{"compound": "zirconium gallium antimonide (Zr5Ga2Sb)", "space_group": "Fmmm", "system": "neutral Ga-on-Zr antisite defect (Ga_Zr) (11-fold site), 32-site supercell", "method": "hybrid DFT (HSE06)", "average DOS within approximately ±0.4 eV of the Fermi level [states/eV per atom]": 0.748}
{"compound": "Ti8Al4C3N", "space_group": "P2/m", "system": "neutral Al vacancy (site 2 of 2), 32-atom cell, from the pure elements", "method": "DFT-LDA", "remark": "doubtful: it includes the strain energy of another functional's geometry", "defect formation enthalpy ΔHf [eV]": 3.2}
{"compound": "MgO", "space_group": "Ibam", "system": "neutral O vacancy (site 1 of 3), 48-atom cell, Mg-rich", "method": "DFT (r2SCAN)", "defect formation enthalpy ΔHf [eV]": 1.1}
{"compound": "PtAu3 intermetallic", "space_group": "Pmmm", "method": "WC", "remark": "doubtful: it includes the strain energy of another functional's geometry", "formation energy from the elements [eV/atom]": 0.0}
{"compound": "Pt2Sn3 intermetallic", "space_group": "P63/mmc", "system": "W-for-Sn substitution (W_Sn) (10-fold site), doped with 5.56% tungsten", "method": "DFT (PBEsol)", "average DOS within approximately ±0.4 eV of the Fermi level [states/eV per atom]": 0.387}
{"compound": "Mo2CoAl9", "space_group": "P1", "system": "neutral Al vacancy (site 5 of 5), 36-atom cell, from the pure elements", "method": "PET-OMat-S (machine-learned potential)", "defect formation enthalpy ΔHf [eV]": 1.8}
{"compound": "Ga2In2S3Te", "space_group": "P3m1", "system": "neutral Ga-on-Te antisite defect (Ga_Te), 32-atom cell, chemical potentials of the pure elements", "method": "r2SCAN+D3(BJ)", "defect formation enthalpy ΔHf [eV]": 2.2}
{"compound": "TaCo8 intermetallic", "space_group": "I4/mmm", "system": "(101) surface, film thickness 9.6 Å", "method": "hybrid DFT (HSE06)", "average DOS within approximately ±0.2 eV of the Fermi level [states/eV per atom]": 0.188, "DOS spin polarization near EF [%]": 15.35, "largest atomic spin magnetic moment [Bohr magnetons]": 2.204}
{"compound": "(110) Ga2GeS surface", "space_group": "I-42d", "system": "film thickness 11.9 Å", "method": "MACE-MPA-0+D3(BJ) (machine-learned potential)", "surface energy σ [J m⁻²]": 0.7}
{"compound": "uranium bismuth telluride (UBiTe)", "space_group": "P4/nmm", "system": "(100) surface, film thickness 6.5 Å", "method": "DFT (r2SCAN)", "remark": "doubtful: it includes the strain energy of another functional's geometry", "surface energy σ [J m⁻²]": 0.7}
{"compound": "(010) Sc6Te2Se surface", "space_group": "C2/m", "system": "film thickness 7.6 Å", "method": "DFT (r2SCAN)", "electron work function [eV]": 3.1}
{"compound": "ZnCu2SiSTe3", "space_group": "Cm", "system": "As-for-Te substitution (As_Te) (site 1 of 2), 1 in every 12 substituted", "method": "DFT (r2SCAN)", "substitution energy E_sub [eV]": 0.6}
{"compound": "IrPt", "space_group": "P4/nmm", "system": "neutral Pt vacancy, 32-atom cell", "method": "r2SCAN+D3(BJ)-ATM+SOC", "average DOS within approximately ±0.4 eV of the Fermi level [states/eV per atom]": 1.073}
{"compound": "barium osmium hydride (Ba2OsH6)", "space_group": "Fm-3m", "system": "(111) surface, film thickness 13.8 Å", "method": "DFT (PBEsol)", "ionization potential (IP) [eV]": 2.7}
{"compound": "titanium arsenide (Ti4As3)", "space_group": "I-43d", "system": "Mn-for-Ti substitution (Mn_Ti), 1 in every 16 substituted", "method": "DFT (r2SCAN)", "unit-cell parameter a [Å]": 7.669, "average nearest-neighbor distance at the 9-coordinate dopant site [Å]": 2.732, "relative change in volume per atom [%]": 0.291}
{"compound": "Co3Pt4Cu", "space_group": "P4/mmm", "system": "(110) surface, 5.7 Å film", "method": "DFT (r2SCAN)", "net magnetization [Bohr magnetons per atom]": 1.0}
{"compound": "W2Ru3Ir3 intermetallic", "space_group": "P-6m2", "system": "Mo-for-W substitution (Mo_W) (site 1 of 2), 1 in every 6 substituted", "method": "DFT (r2SCAN)", "unit-cell parameter a [Å]": 5.477, "c-axis length [Å]": 4.373, "average nearest-neighbor distance at the 12-coordinate dopant site [Å]": 2.720, "relative change in volume per atom [%]": -0.069}
{"compound": "Nb2RuB2", "space_group": "P4/mnc", "system": "Ga substituting for B, 1 in 16", "method": "DFT (PBEsol)", "average DOS within approximately ±0.4 eV of the Fermi level [states/eV per atom]": 0.562}
{"compound": "thorium zirconium titanium oxide (ThZrTiO6)", "space_group": "Cm", "method": "DFT-LDA", "calculated E_gap [eV]": 3.2}
{"compound": "manganese copper germanide (Mn3Cu4Ge2)", "space_group": "P-62m", "system": "(10-10) surface, film thickness 17.9 Å", "method": "HISS", "average DOS within approximately ±0.2 eV of the Fermi level [states/eV per atom]": 0.252, "DOS spin polarization near EF [%]": -22.80, "largest atomic spin magnetic moment [Bohr magnetons]": 4.399}
{"compound": "calcium palladium oxide (CaPdO3)", "space_group": "Cmcm", "method": "DFT (r2SCAN)", "harmonic mean of the directional hole effective masses [m_e]": 2.159, "Voigt–Reuss–Hill shear modulus [GPa]": 82.51, "VRH-averaged elastic modulus E [GPa]": 211.6, "Poisson's ratio (Hill)": 0.282, "speed of sound (longitudinal, polycrystalline) [km s⁻¹]": 6.889, "polycrystalline shear wave velocity [km s⁻¹]": 3.795}
{"compound": "SiGe3S4", "space_group": "C2", "method": "SCAN", "remark": "doubtful: it includes the strain energy of another functional's geometry", "E_mix (ref. SiS and GeS, both Imma) [meV per atom]": 1.782}
{"compound": "zirconium titanium tungsten silicide (ZrTiW2Si8)", "space_group": "C222", "system": "neutral W vacancy (V_W), 24-site supercell", "method": "PBEsol+DMFT", "highest long-lived on-site d-electron moment in the paramagnetic (PM) phase [Bohr magnetons]": 0.052, "maximum equal-time d-shell moment [Bohr magnetons]": 1.642}
{"compound": "Fe3Co intermetallic", "space_group": "I4/mmm", "system": "neutral Fe vacancy (V_Fe) (site 2 of 3), 32-site supercell", "method": "DFT (r2SCAN)", "average DOS within approximately ±0.4 eV of the Fermi level [states/eV per atom]": 0.486, "DOS spin polarization near EF [%]": -47.69, "total magnetic moment per cell [Bohr magnetons]": 76.19, "largest atomic spin magnetic moment [Bohr magnetons]": 2.929}
{"compound": "NbRh3", "space_group": "Pm-3m", "method": "DFT-LDA", "average DOS within approximately ±0.4 eV of the Fermi level [states/eV per atom]": 0.632}
{"compound": "Al2Ga6N7P", "space_group": "P3m1", "system": "neutral P-on-N antisite defect (P_N) (site 5 of 7), 48-atom cell, chemical potentials of the pure elements", "method": "PET-OMat-S (machine-learned potential)", "defect formation enthalpy ΔHf [eV]": 2.2}
{"compound": "Cu4Rh2Ti5Al intermetallic", "space_group": "I4mm", "method": "DFT (PBEsol)", "net magnetization [Bohr magnetons per atom]": 0.2}
{"compound": "TiRh3", "space_group": "Pm-3m", "system": "(111) surface, 11.0 Å film", "method": "HSEsol", "calculated E_gap [eV]": 0.0, "experimental value": "bulk TiRh3 (Pm-3m): band gap = 0 eV (a metal, no gap)"}
{"compound": "Cu2C3S3", "space_group": "P-1", "system": "Ga-for-C substitution (Ga_C) (site 1 of 3), 1 in every 12 substituted", "method": "DFT (r2SCAN)", "substitution energy E_sub [eV]": 1.3}
{"compound": "SrMg2In9 intermetallic", "space_group": "P4/mmm", "system": "neutral In-on-Mg antisite defect (In_Mg), 24-atom cell, chemical potentials of the pure elements", "method": "DFT (r2SCAN)", "defect formation enthalpy ΔHf [eV]": 0.3}
{"compound": "WSeS", "space_group": "C2/m", "method": "r2SCAN+D3(BJ)", "remark": "doubtful", "average electron effective mass [m_e]": 0.52}
{"compound": "Mg8Sb3AsN2", "space_group": "Amm2", "method": "PET-OMAD-S (machine-learned potential)", "highest phonon frequency at q = 0 for the cell used in the calculation [1/cm]": 502.4, "E_mix (ref. Mg4Sb2N and Mg4As2N, both I4/mmm) [meV per atom]": 11.52}